| Compound | Space group | Case | Method | Remark | Result |
|---|---|---|---|---|---|
| hydroxylated monoclinic HfO2(-111) with 2.3 terminal and 2.3 bridging OH/nm² | - | reaction O-H* + MoF6 → O-MoF5* + HF (first ligand exchange), slab model with a 1.31 nm² lateral cell | r²SCAN+rVV10 | other bonds change too | Bader charge of the reacting H atom at the transition state 0.68 e; Bader charge of the reacting Mo atom at the transition state 3.06 e; Bader charge of the reacting F atom at the transition state -0.76 e |
| the gas-phase dissociative electron attachment e⁻ + IrO2F2 → IrO2F + F⁻ | - | - | PBE0-D3(BJ)//ωB97X-D3(BJ) | not checked against measurements | thermochemical threshold energy at 0 K -1.02 eV |
| cubic In2O3 | - | Cu atom occupying an In lattice site, In site with O coordination number 6 and average bond distance 2.18 Å, supercell moment 3 μB for charge +1, 2 μB for charge 0 | HISS | the spin is unsure; such values missed their lab check | relaxation energy (charge +1, from the geometry of charge 0) 1.01 eV; Huang Rhys factor (charge +1, from the geometry of charge 0) 33; effective phonon energy (charge +1, along the +1/0 configuration coordinate) 27 meV; relaxation energy (charge 0, from the geometry of charge +1) 1.23 eV; Huang Rhys factor (charge 0, from the geometry of charge +1) 34; effective phonon energy (charge 0, along the +1/0 configuration coordinate) 32 meV |
| β-ZrF4(100) | - | ligand transfer F* + AlCl(CH3)2 → Cl* + AlF(CH3)2, which hands Cl to a top Zr atom (originally bonded to 6 F), 1.54 nm² cell | r²SCAN+rVV10 | this method missed its lab check on barriers; a higher saddle may lie on the way; a lower path may exist | activation barrier (from the adsorbed state) 0.31 eV; transition-state energy (relative to the separated reactants) -1.48 eV; reverse barrier (from the adsorbed products) 0.25 eV; overall barrier (largest rise from any state to a later one, desorption included) 1.82 eV |
| Al-terminated C2/m CuAl(001) with one adsorbed Cl atom per cell | - | cut with its top layer 0.22 Å above the next (Al) layer, termination variant 1, 146 Å² surface cell, cell with β = 125° | PBEsol + Boltzmann transport | the same calculation in r2SCAN missed its lab check on pure metals; the bare face reconstructs in this cell | diffuseness 1 - p of electron scattering (share of drift momentum lost, 0 if specular) 0.582; added resistivity times thickness per surface of a thick film (averaged over current directions) 13.50 μΩ cm nm; added resistivity times thickness per surface of a thick film (current along [010]) 9.82 μΩ cm nm; added resistivity times thickness per surface of a thick film (current along [100]) 17.16 μΩ cm nm; diffuse-scattering cross-section per defect 3.5 Å²; rise in resistivity times thickness over the clean surface's, scaled to one defect per nm² 0.81 μΩ cm nm |
| reaction TaCl2* + H* → TaCl* + HCl* on Al-terminated Al3Ta(110) | - | - | harmonic transition-state theory on r²SCAN+rVV10//rev-vdW-DF2 | the same calculation in rev-vdW-DF2 missed its lab check on barriers; only an estimate, as no saddle converged | log10 of the forward rate constant in s⁻¹ (200 °C, per site at unit coverages) -8.0; log10 of the forward rate constant in s⁻¹ (300 °C, per site at unit coverages) -4.1; log10 of the forward rate constant in s⁻¹ (400 °C, per site at unit coverages) -1.3; log10 of the backward rate constant in s⁻¹ (300 °C, per site at unit coverages) 9.9 |
| α-quartz SiO2 | P3221 | P on Si's site next to interstitial F, charge +1, spin 1/2, about C1 symmetry, nucleus: P with 4 O at 1.51 to 1.53 Å, part of the defect, 6.15 Å from the atom with the most spin | DFT-HSE06 | HSE06, which gave the structure, may spread the hole too far; the isotropic part lacks core polarization | isotropic ³¹P hyperfine coupling a -0.02 MHz; axial ³¹P hyperfine coupling b (A∥ = a + 2b) 0.16 MHz |
| beryllium–xenon neutral-atom pair in isolation | - | lowest-lying state found, classical elastic scattering, repulsive part of the interaction, vs. relative kinetic energy | scalar-relativistic MP2 | not checked against measurements | momentum-transfer cross section (at 100 eV) 2.91 Å²; momentum-transfer cross section (at 300 eV) 1.49 Å² |
| transfer of one CH3N(CH3)CH2CHN(CH3)CH3 ligand from adsorbed Ni(CH3N(CH3)CH2CHN(CH3)CH3)Cl2 onto the Al/Ni-terminated NiAl(110) surface to leave adsorbed NiCl2 | - | - | rev-vdW-DF2 | the barrier may be far too high, as the path may not begin at the reactant's lowest pose | Ni-N distance in the transition state (breaking bond) 3.47 Å; magnitude of the transition state's imaginary frequency (rigid slab) 65 cm-1; net Bader charge on the adsorbate in the transition state -1.57 e; zero-point correction to the forward barrier -0.08 eV |
| amorphous In-Zn-O with In:Zn = 1:1 | - | O atom (bonded to 4 In; 3.91 Å from the defect) at an O vacancy holding one H (charge -1; as H on metal; the missing O was bonded to 3 In and 1 Zn; nearest metals In at 1.7 Å, In at 2.3 Å, In at 2.5 Å, In at 2.5 Å and Zn at 3.5 Å) | HSE06 on r²SCAN geometries | such values missed their lab check; a learned potential made the glass; it may ionize in a larger cell; metals trap two of the electrons, and in HSE06 such forms are almost never as stable as charge +1 | quadrupole coupling C_Q of ¹⁷O -2.41 MHz |
| gas-phase reaction NbI2 → NbI + I | - | - | a collision-limit estimate on CCSD(T)//PBE0-D3(BJ) | not checked against measurements | log10 of an upper bound on the high-pressure rate constant in s⁻¹ (200 °C) -23.7; log10 of an upper bound on the high-pressure rate constant in s⁻¹ (300 °C) -16.8; log10 of an upper bound on the high-pressure rate constant in s⁻¹ (400 °C) -11.9 |
| gaseous SnHCl3 | - | name: trichlorohydridotin | binary-encounter-Bethe (BEB) theory on Hartree-Fock orbitals with an ωB97M-V threshold | not checked against measurements | electron energy at the peak of the ionization cross section 68 eV |
| CH3CO on Si-terminated CoSi2(111) | - | - | rev-vdW-DF2 | - | shortest bond from adsorbate C to surface Co 1.88 Å; shortest bond from adsorbate C to surface Si 2.38 Å; shortest bond from adsorbate O to surface Si 1.79 Å; C-H bond length within the adsorbate 1.10 Å; C-C bond length within the adsorbate 1.50 Å; C-O bond length within the adsorbate 1.32 Å |
| non-crystalline InGaZnO4 formed by cooling at 3 kelvin per picosecond | - | O atom (bonded to 3 In and 1 Ga; 3.61 Å from the defect) at interstitial H (charge -1; as a hydroxyl; nearest metals Zn at 2.5 Å, Zn at 2.6 Å, Ga at 2.7 Å, Zn at 2.8 Å and Ga at 3.2 Å) | LAK on r²SCAN geometries | such values missed their lab check; a learned potential made the glass; metals trap two of the electrons, and in HSE06 such forms are almost never as stable as charge +1; includes a lasting rearrangement of the glass | quadrupole coupling C_Q of ¹⁷O -2.02 MHz |
| gaseous Fe(CO)4(PH3)⁻ | - | doublet, in loosely held pieces, anion of: tetracarbonyl(phosphine)iron | ωB97X-D3(BJ) | - | Hirshfeld charge on the Fe atom -0.15 e; Hirshfeld spin population on the Fe atom 0.83 |
| H interstitial near the m-HfO2(001)/a-SiO2 interface | - | in monoclinic HfO2, 4.7 Å from interface 1, bonded to 1 O in the +1 charge state and to 3 Hf in the -1 charge state | DFT-HSE06 | one site in one model; shallow levels aren't counted | stable charge with the Fermi level at the VBM of monoclinic HfO2 1 e; stable charge with the Fermi level at the CBM of monoclinic HfO2 -1 e |
| a-In–Ga–Zn–O with cation ratio In:Ga:Zn = 5:1:3 | - | O atom (bonded to 2 In and 2 Zn at 1.91 to 2.17 Å), undefected host, quenched structure no. 4 | r²SCAN with semicore states | such values missed their lab check; a learned potential made the glass | quadrupole coupling C_Q of ¹⁷O 1.98 MHz |
| gaseous SiCl3Br⁺ | - | doublet, cation of: bromotrichlorosilane | ωB97X-D3(BJ) | - | Hirshfeld charge on the Si atom 0.41 e; least positive Hirshfeld charge on one Cl atom 0.05 e; most positive Hirshfeld charge on one Cl atom 0.13 e; Hirshfeld charge on the Br atom 0.36 e; Hirshfeld spin population on the Si atom 0.01; lowest Hirshfeld spin population on one Cl atom 0.00 |
| clean ruthenium (0001) surface | - | (dimethylamino)dimethyl(3,3,3-trifluoropropyl)silane adsorbed, 1.01 nm² of surface per supercell | rev-vdW-DF2//r²SCAN+rVV10 | this method missed its lab check on desorption | molecular adsorption energy (negative if bound) -1.23 eV |
| SiO2 on the (0001) and (000-1) surfaces of 4H-SiC | - | Si atom (bonded to 4 O at 1.57 to 1.76 Å; 2.6 Å from the defect's centre; 5.4 Å into the amorphous SiO2 from the interface at the C face (000-1) of 4H-SiC) at an O vacancy (charge +2; 3.8 Å into the amorphous SiO2 from the interface at the C face (000-1) of 4H-SiC) in a stack | r²SCAN ΔSCF on HSE06 geometries | atoms' shifts narrowly missed their lab check; one small model of the interface; atoms move off their sites; the frozen core made Si's shifts 12% too large in test molecules | core-level Si 2p binding-energy shift (relative to the same atom without the defect) 1.91 eV |
| amorphous In-Zn-O with In:Zn = 1:3 | - | O atom (bonded to 2 In and 2 Zn; 3.05 Å from the defect) at an O vacancy holding two H (charge +2; as one H on metal and a hydroxyl; the missing O was bonded to 1 In and 3 Zn; nearest metals Zn at 2.0 Å, Zn at 2.3 Å, Zn at 2.4 Å, In at 2.4 Å and Zn at 3.2 Å) | LAK on r²SCAN geometries | such values missed their lab check; a learned potential made the glass | quadrupole coupling C_Q of ¹⁷O 1.38 MHz |
| AlCl3 on the clean TiO2-terminated tetragonal SrTiO3(001) surface | - | associative (non-dissociative) adsorption at 0.83 nm⁻² | rev-vdW-DF2//r²SCAN+rVV10 | not checked against measurements; partly dissociated, with a bond stretched by over 18%; the real surface's reconstruction is left out; counts from the monomer, though the vapour can be largely dimers | adsorption energy (negative if bound) -3.55 eV |
| gas-phase dissociative ionization e⁻ + TiEtCl3 → TiEtCl2 + Cl⁺ + 2 e⁻ | - | - | r²SCAN-D4//ωB97X-D3(BJ) | not checked against measurements | thermochemical threshold energy at 0 K 17.50 eV |
| gaseous RhF6 | - | 10 Pa in a N2 background of 100 Pa | unimolecular rate theory on r²SCAN-D4//PBE0-D3(BJ) | the same calculation in ωB97M-V missed its lab check on main-group rates; faster routes may be missing | log10 of an upper bound on the total one-step unimolecular decomposition rate in s⁻¹ (100 °C) -19.0; log10 of an upper bound on the total one-step unimolecular decomposition rate in s⁻¹ (200 °C) -11.2; log10 of an upper bound on the total one-step unimolecular decomposition rate in s⁻¹ (300 °C) -6.3; log10 of an upper bound on the total one-step unimolecular decomposition rate in s⁻¹ (400 °C) -3.1; temperature at which an upper bound on the total one-step unimolecular decomposition rate reaches 0.01 s⁻¹ 445 °C |
| O at the asymmetric 33.6° grain boundary (-2 -13 5)/(-3 -3 2) (Σ33) in bcc Mo | - | lowest configuration found in the search, areal density 1.43 solute atoms/nm² | DFT-r2SCAN | not checked against measurements | segregation energy from its most stable site in bulk Mo (negative if bound) (mean per solute atom) -2.64 eV |
| hydroxylated α-Al2O3(0001) termination with 15.3 μ-OH/nm² | - | surface Al atom (bonded to 5 O; 1.4 Å below the adsorbate-free surface's top heavy atom) beside the adsorbed product of the step O-MoCl4* + H2O → O-MoCl3(OH)* + HCl (earlier: MoCl5 binds at O-H and loses Cl as HCl), areal coverage of 0.73 per square nanometer | PBEsol ΔSCF on r²SCAN+rVV10 geometries | its lab check passed, but had no case like this; its calibration, in a metal, may not carry over; the product may have lower forms | core-level Al 2p3/2 binding energy (from the vacuum level of the adsorbate-free surface, calibrated to one measured line) 77.66 eV |
| hydroxylated m-ZrO2(-111) at a bridging OH coverage of 4.5 nm⁻² | - | surface Zr atom (bonded to 6 O; 1.7 Å below the surface's top heavy atom; one of 3 alike) | r²SCAN ΔSCF on r²SCAN+rVV10 geometries | its lab check passed, but had no case like this; its calibration, in a metal, may not carry over; less sure for a transition metal in a compound | core-level Zr 3d5/2 binding energy (from the vacuum level, calibrated to one measured line) 185.88 eV |
| gaseous SnCl2(NH2Me) | - | - | PBE0-D3(BJ) | - | Sn-Cl distance (centre to ligand) 2.422 Å; Sn-N distance (centre to ligand) 2.351 Å; intrinsic atomic orbital charge on the central Sn 0.70 e; Bader charge on the central Sn 1.19 e |
| interstitial O near the interface of amorphous HfO2 on amorphous In3GaZn2O8 | - | 1.8 Å into the amorphous In3GaZn2O8 from interface 1, bonded to 1 Hf + 1 In + 1 O at charge +2, bonded to 2 Hf + 1 Zn at charge -2 | DFT-r2SCAN | one site in one model; shallow levels aren't counted; its depth differs with its charge | stable charge with the Fermi level at the VBM of amorphous In3GaZn2O8 0.00 e; stable charge with the Fermi level at the CBM of amorphous In3GaZn2O8 -2 e |
| the reactant complex of the gas-phase silylation IrCl3 + Si2H6 → Ir(SiH3)Cl2 + SiH3Cl | - | triplet | ωB97X-D3(BJ) | - | net spin population on the first reactant's atoms 1.63 |
| gas-phase dissociation Cu(acac)(CNMe)⁺ → Cu(acac)⁺ + CNMe | - | CNMe: methyl isocyanide, acac: acetylacetonato | ωB97M-V//ωB97X-D3(BJ) | not checked against measurements; the double hybrid and the other functionals disagree | dissociation energy at 0 K 2.50 eV |
| wurtzite AlN doped with 50% Y on the cation sites | - | no applied stress, one SQS realization with cell contents Al24Y24N48, uniformly poled (one domain) | DFT (LDA) | not checked against measurements | piezoelectric constant e33 2.86 C/m²; piezoelectric constant e31 -0.78 C/m²; piezoelectric constant e15 -0.29 C/m²; piezoelectric constant e31,f of a clamped film -2.78 C/m² |